With MACE-MPA-0 (machine-learned potential), we obtain for the (112̄0) facet of AlInO₃ (space group R3c) (film thickness 5.2 Å) a surface energy of 1.1 J/m².
Calculations on the (100) facet of tetragonal GeO₂ (film thickness 13.3 Å) with MACE-MPA-0 (machine-learned potential) yield a surface energy of 0.9 J/m².
With SevenNet-0 (machine-learned potential), we obtain for the (100) facet of ε-Au₃In (film thickness 4.7 Å) a surface energy of 0.4 J/m².
Calculations on the (010) facet of TiNbO₄ (space group Cmmm) (film thickness 10.1 Å) with RPBE (remark: doubtful: it includes the strain energy of another functional's geometry) yield a surface energy of 0.4 J/m².
Calculations on the (100) surface of Na3BiO4 (space group I-42m) (13.1 Å film) with GGA-PBE yield a surface energy of 0.7 J/m².
With PET-OMAD-S (machine-learned potential), we obtain for the (11-20) surface of Hg2Zn3S4Se (space group R3m) (7.9 Å film) a surface energy of 0.3 J/m².
With PET-OMat-S (machine-learned potential), we obtain for the (112̄0) facet of InAlSb₂ (space group P3m1) (film thickness 4.5 Å) a surface energy of 0.3 J/m².
With SevenNet-l3i5 (machine-learned potential), we obtain for the (110) surface of FeAl (space group Pm-3m) (4.1 Å film) a surface energy of 1.9 J/m².